r2SCAN meta-GGA gives calcium oxide (CaO2) (Pna21) an elastic constant (C11) of 164 GPa, an elastic constant (C12) of 66.0 GPa, an elastic constant (C13) of 74.2 GPa, an elastic constant (C22) of 166 GPa, an elastic constant (C23) of 71.5 GPa and an elastic constant (C33) of 155 GPa.
r2SCAN meta-GGA gives barium ruthenium boride (Ba2Ru3B5) (C2) an elastic constant (C44) of 111 GPa, an elastic constant (C55) of 28.2 GPa, an elastic constant (C66) of 44.1 GPa, an elastic constant (C15) of -1.0 GPa, an elastic constant (C25) of -1.6 GPa and an elastic constant (C35) of 0.3 GPa.
r2SCAN meta-GGA predicts that lanthanum iron ruthenium silicide (La2FeRuSi4) (Amm2) has an elastic constant (C44) of 87.1 GPa, an elastic constant (C55) of 77.4 GPa and an elastic constant (C66) of 72.2 GPa.
r²SCAN+U predicts that lanthanum cobalt gallium oxide (La2CoGaO6) (R-3) has an elastic constant (C11) of 282 GPa, an elastic constant (C12) of 160 GPa, an elastic constant (C13) of 131 GPa, an elastic constant (C33) of 346 GPa, an elastic constant (C44) of 91.6 GPa and an elastic constant (C14) of 25.9 GPa.
r2SCAN meta-GGA gives Na5Al(PO4)2F2 (P-3) an elastic constant (C11) of 145 GPa, an elastic constant (C12) of 47.0 GPa, an elastic constant (C13) of 43.3 GPa, an elastic constant (C33) of 123 GPa, an elastic constant (C44) of 42.9 GPa and an elastic constant (C14) of 1.3 GPa.
r²SCAN+rVV10 predicts that C4H10O (P1) has an elastic constant (C24) of -5.1 GPa, an elastic constant (C25) of -1.2 GPa, an elastic constant (C26) of 1.8 GPa, an elastic constant (C34) of -2.5 GPa, an elastic constant (C35) of -0.5 GPa and an elastic constant (C36) of 0.3 GPa.
r2SCAN meta-GGA predicts that yttrium platinum silicide (YPtSi2) (Immm) has an elastic constant (C11) of 237 GPa, an elastic constant (C12) of 64.6 GPa, an elastic constant (C13) of 110 GPa, an elastic constant (C22) of 300 GPa, an elastic constant (C23) of 77.7 GPa and an elastic constant (C33) of 215 GPa.
r2SCAN meta-GGA predicts that platinum germanide (Pt5Ge) (C2/m) has an elastic constant (C44) of 7.9 GPa, an elastic constant (C55) of 32.5 GPa, an elastic constant (C66) of 81.3 GPa, an elastic constant (C15) of -5.1 GPa, an elastic constant (C25) of -35.9 GPa and an elastic constant (C35) of -19.4 GPa.
r²SCAN+rVV10 gives PdGeSe4 (P2/m) an elastic constant (C44) of 8.1 GPa, an elastic constant (C55) of 9.4 GPa, an elastic constant (C66) of 51.7 GPa, an elastic constant (C15) of 2.3 GPa, an elastic constant (C25) of -4.6 GPa and an elastic constant (C35) of 0.1 GPa.
r2SCAN meta-GGA predicts that Pb2NbO2(SeO3)2Cl (P21) has an elastic constant (C11) of 38.9 GPa, an elastic constant (C12) of 23.0 GPa, an elastic constant (C13) of 24.5 GPa, an elastic constant (C22) of 102 GPa, an elastic constant (C23) of 15.6 GPa and an elastic constant (C33) of 94.4 GPa.
r2SCAN meta-GGA gives magnesium zirconium titanium nitride (Mg2ZrTiN4) (P2/m) an elastic constant (C11) of 377 GPa, an elastic constant (C12) of 92.4 GPa, an elastic constant (C13) of 82.9 GPa, an elastic constant (C22) of 464 GPa, an elastic constant (C23) of 82.6 GPa and an elastic constant (C33) of 468 GPa.
r²SCAN+rVV10 gives magnesium tin telluride (MgSnTe2) (P3m1) an elastic constant (C11) of 59.4 GPa, an elastic constant (C12) of 25.6 GPa, an elastic constant (C13) of 25.1 GPa, an elastic constant (C33) of 52.3 GPa, an elastic constant (C44) of 11.0 GPa and an elastic constant (C14) of 4.9 GPa.
r2SCAN meta-GGA predicts that intermetallic TaPd2Pt8 (C2/m) has an elastic constant (C11) of 362 GPa, an elastic constant (C12) of 220 GPa, an elastic constant (C13) of 170 GPa, an elastic constant (C22) of 324 GPa, an elastic constant (C23) of 216 GPa and an elastic constant (C33) of 350 GPa.
r2SCAN meta-GGA predicts that KBrO4 (Pnma) has an elastic constant (C44) of 7.6 GPa, an elastic constant (C55) of 12.9 GPa and an elastic constant (C66) of 11.6 GPa.
r²SCAN+rVV10 predicts that Sr5SbP2 (I4/mcm) has an elastic constant (C11) of 77.9 GPa, an elastic constant (C12) of 22.7 GPa, an elastic constant (C13) of 19.1 GPa, an elastic constant (C33) of 64.3 GPa, an elastic constant (C44) of 26.7 GPa and an elastic constant (C66) of 35.0 GPa.
r2SCAN meta-GGA predicts that La4NiCu3 (Pm) has an elastic constant (C46) of -0.7 GPa.
r2SCAN meta-GGA gives yttrium scandium sulfide (Y4ScS5) (I4/mmm) an elastic constant (C11) of 164 GPa, an elastic constant (C12) of 106 GPa, an elastic constant (C13) of 29.5 GPa, an elastic constant (C33) of 245 GPa, an elastic constant (C44) of 28.4 GPa and an elastic constant (C66) of 106 GPa.
r2SCAN meta-GGA predicts that intermetallic Ca3PdAl3 (C2/m) has an elastic constant (C44) of 33.6 GPa, an elastic constant (C55) of 34.5 GPa, an elastic constant (C66) of 21.8 GPa, an elastic constant (C15) of -1.1 GPa, an elastic constant (C25) of 8.0 GPa and an elastic constant (C35) of -4.1 GPa.
r2SCAN meta-GGA predicts that lanthanum rhodium indium boride (La2Rh5InB2) (P4/mbm) has an elastic constant (C11) of 213 GPa, an elastic constant (C12) of 129 GPa, an elastic constant (C13) of 116 GPa, an elastic constant (C33) of 225 GPa, an elastic constant (C44) of 54.7 GPa and an elastic constant (C66) of 60.0 GPa.
r2SCAN meta-GGA gives intermetallic SrCu4Bi (F-43m) an elastic constant (C11) of 99.6 GPa, an elastic constant (C12) of 69.3 GPa and an elastic constant (C44) of 24.0 GPa.
r2SCAN meta-GGA gives Mo2Pd8Cu (C2/m) an elastic constant (C46) of -2.1 GPa.
r2SCAN meta-GGA predicts that Sr3TeO6 (P21/c) has an elastic constant (C44) of 55.8 GPa, an elastic constant (C55) of 47.7 GPa, an elastic constant (C66) of 66.2 GPa, an elastic constant (C15) of -1.4 GPa, an elastic constant (C25) of 14.9 GPa and an elastic constant (C35) of -17.3 GPa.
r2SCAN meta-GGA predicts that gadolinium manganese silicide (GdMnSi) (P4/nmm) has an elastic constant (C11) of 158 GPa, an elastic constant (C12) of 36.3 GPa, an elastic constant (C13) of 47.2 GPa, an elastic constant (C33) of 139 GPa, an elastic constant (C44) of 58.2 GPa and an elastic constant (C66) of 77.2 GPa.
r²SCAN+rVV10 predicts that indium tin sulfide (In4SnS7) (Pc) has an elastic constant (C44) of 11.3 GPa, an elastic constant (C55) of 8.8 GPa, an elastic constant (C66) of 8.0 GPa, an elastic constant (C15) of -1.6 GPa, an elastic constant (C25) of -0.4 GPa and an elastic constant (C35) of -2.9 GPa.